Computed values

According to r2SCAN+U, the (1 1 0) MoSrSiO5 surface [C2/c] (outermost layer Sr, subsurface O, from the bulk band edges) has an ionization energy of 1.91 eV.
According to r²SCAN, the (1 1 0) m-Ni4B3 surface (outermost layer B, subsurface B and 2 Ni) has a work function of 5.37 eV.
At the HSE level, a Sb(Te) center in altaite (lead telluride) shows a transition level above valence band (0/-1) of 0.00 eV and a transition level below conduction band (0/-1) of 1.15 eV.
According to r²SCAN, the (100) surface of Ba2InSn [P21/m] (ending in In over Ba, from the bulk band edges) has an electron affinity of 2.96 eV.
According to HSE, the Mg(Si)–O(i) complex in β-silicon nitride (remark: Mg_Si–O_i(+1) can rearrange into a lower defect; Mg_Si–O_i can rearrange into a lower defect) has a binding energy (positive if they attract) (Mg_Si(0) + O_i(+1) → Mg_Si–O_i(+1)) of 1.62 eV.
According to r2SCAN with HSE06 band edges, a Ca(Y) center in cubic yttria [Ia-3] (site 8a at 0 0 0) (remark: further charges may be stable) has a zero phonon line (electron capture at charge 0) of 4.65 eV, a relaxation energy (electron capture at charge 0) of 1.05 eV, a mean phonon energy (electron capture at charge 0) of 49 meV, a lower bound on the Huang Rhys factor (electron capture at charge 0) of 21.4, a classical barrier to nonradiative capture (electron capture at charge 0) of 3.08 eV and an emission peak if radiative (electron capture at charge 0) of 3.60 eV.
At the r2SCAN+U level, the (1 0 -1) double perovskite WCoCa2O6 surface (outermost layer O, subsurface O) shows a surface energy of 1.17 J/m2.
At the r²SCAN level, the (10-10) Ni3SrGe2 surface [P63/mmc] (outermost layer a half layer of SrNi, subsurface NiGe) shows an outer atoms move out from slab middle (Sr) of -0.03 Å and an outer atoms move out from slab middle (Ni) of -0.39 Å.
According to r²SCAN, a random alloy of Zn0.75Sn0.25O [P63mc] (remark: The cell didn't keep the structure that is given, since its atoms moved up to 1.8 Å from their sites, so its values are those of a distorted form) has a mixing energy of -8.0 meV/atom, an interaction parameter of -0.086 eV per shared site, a density of 5.99 g/cm³ and a volume above Vegard's law of -3.6 %.
At the r²SCAN level, the (10-10) Ta3SiC2 surface [P63/mmc] (outermost layer 0.5 Si (out of TaSi), subsurface Ta (out of TaC), C (out of TaC), TaSi0.5 (out of TaSi) and TaC) shows a tensile surface stress averaged over directions of 2.8 N/m.
At the HSE level, the (0001) surface of Ba3V2O8 [R-3m] (ending in Ba over 3 O, from the bulk band edges) shows an ionization energy of 5.43 eV.
According to HSE, the Si(La)–H(i) complex in hexagonal lanthana [P-3m1] has a binding energy (positive if they attract) (Fermi level at the host's own trapped hole's level) of 0.77 eV, a binding energy (positive if they attract) (Fermi level at mid-gap) of 0.77 eV, a binding energy (positive if they attract) (Fermi level at the conduction band's bottom) of 0.20 eV and a binding energy (positive if they attract) (between neutral defects) of 3.38 eV.
At the r2SCAN+U level, the (0 0 1) distorted infinite-layer FeCaO2 surface (outermost layer Ca, subsurface 2 O) shows a surface energy of 1.12 J/m2.
According to r²SCAN, the (1 0 0) β-protactinium trihydride surface (outermost layer 2 H, subsurface Pa and, on the other side, outermost layer 2 H, subsurface Pa3H4) has a mean surface energy of 1.19 J/m² and a mean tensile surface stress averaged over directions of 0.7 N/m.
At the r²SCAN level, electron self-trapping in Ca2Ge7O16 [P-4b2] (remark: no self-trapped carrier was found) shows a trapping energy of 0.00 eV.
According to HSE, the (1 0 -1) AgScS2O8 surface [C2/m] (outermost layer 2 O, subsurface 2 O and S, from the bulk band edges) has an electron affinity of 2.56 eV.